Simulation summary

r²SCAN run on MgCrRh₄Ga₂ (space group No. 123) finished: E_f = -0.63 eV per atom
PET-OMAD-S (machine-learned potential) run on Ga4In4As6BiSb (space group Pm) finished: E_f = -0.13 eV per atom
r²SCAN run on Hf2Ni4ZnAl (space group P-3m1) finished: C33 = 261.3 GPa, C44 = 64.19 GPa, polycrystalline Poisson's ratio ν (Hill average) = 0.329, polycrystalline longitudinal elastic wave velocity vl = 5.019 km/s, polycrystalline shear wave velocity = 2.531 km/s, θD from the mean sound velocity = 349.7 K
r²SCAN run on Yb2CN2Cl2 (space group C2/m) (remark: without LO-TO splitting) finished: top zone-centre optical mode = 2101 1/cm